First-principles data

At the RPBE//r²SCAN+rVV10 level, the reaction Ga(CH3)* + F* + Al(CH3)3(g) → Ga(CH3)2* + AlF(CH3)2(g) at a top Ga atom (originally bonded to 6 F) on six-coordinated surface site of GaF₃(01-12) (simulation cell with a 2.01 nm² cross-section parallel to the surface) (remark: not checked against measurements; a state may be metastable) shows a reaction energy of the ligand's uptake of -0.54 eV.

According to HSE06-D3(BJ)//r²SCAN+rVV10, the reaction Zr(HCOO)3* + F* + HCOOH(g) → Zr(HCOO)4* + HF(g) at a top Zr atom (originally bonded to 6 F) on β-ZrF₄(100) surface (simulation cell with a 1.54 nm² cross-section parallel to the surface) (remark: not checked against measurements; a state may be metastable) has a reaction energy of the ligand's uptake of 0.78 eV.